[optB86b-vdW] IrCo7 (space group Fm-3m), in the unit cell of IrRh7: density of states within about 0.2 eV of the Fermi level = 1.464 states/eV per atom, spin polarisation near the Fermi level = -74.09 %, largest spin moment on one atom = 1.905 μB
[HSE06] Cu2SnO2 (space group C2/c), on the lattice of Cu2PbO2: calculated band gap = 1.73 eV
[PBEsol] LaPdAs2 (space group R-3m): volume = 20.7 Å³ per atom
[HSE06] GeSi8C (space group R3m), at 4 GPa: volume = 17.7 Å³ per atom
[vdW-DF-cx] BaPdSb2 (space group Cmcm) (remark: doubtful): density of states within about 0.2 eV of the Fermi level = 0.313 states/eV per atom
[PBEsol] AuCoS2 (space group P63/mmc) (remark: without LO-TO splitting): highest zone-center phonon = 439 cm⁻¹
[r2SCAN+SOC] K2HfF4BrCl (space group Cm) (remark: doubtful: the cell and its end members may not have kept one structure): energy of mixing from K2HfF4Cl2 and K2HfF4Br2 in the C2/m structure = 1.476 meV/atom
[r2SCAN+SOC] CsRbAlGaS4 (space group C2): volume = 30.2 Å³ per atom
[r2SCAN] Ba4BiTe2I (space group I4/mmm): calculated smallest direct gap = 0.875 eV
[r2SCAN] BaMg3SnN4 (space group Cm) (remark: doubtful): hole mass (harmonic mean over directions) = 1.070 m_e
[r2SCAN] Ba2PtCu (space group R3m): calculated band gap = 0.00 eV
[r2SCAN] YGaAl3N5 (space group Imm2), in the unit cell of InGaAl3N5: lowest optical phonon at the zone centre (negative if imaginary) = 81.93 cm⁻¹, mean electronic relative permittivity = 5.117, long-wavelength refractive index (mean over directions) = 2.262
[PBEsol] Y2Se3 (space group R-3c): long-wavelength refractive index (mean over directions) = 2.728, birefringence (extraordinary less ordinary index) = 0.005
[HSE06] MoHgInF6 (space group P312), in the unit cell of MoZnInF6 (remark: without LO-TO splitting): highest zone-center phonon = 500 cm⁻¹
[SevenNet-l3i5 (machine-learned potential)] BaCaOS (space group P63mc): lowest optical phonon at the zone centre (negative if imaginary) = 41.84 cm⁻¹
[Stillinger-Weber (force field)] Cd2Zn3STe4 (space group R3m): lowest optical phonon at the zone centre (negative if imaginary) = 32.80 cm⁻¹